At the PET-OMat-S (machine-learned potential) level, Pb substituting for Tl in Tl3TaS4 (I-43m) (1 in 12) shows a substitution energy E_sub of 0.63 eV.